DFT results

Crystal  Space group  Case  Method  Energy of cleavage [J/m^2]
trigonal Ta2ZnS4 (tantalum zinc sulfide)  P-3m1, trigonal  atomically thin sheet, 2 layers  LDA  0.3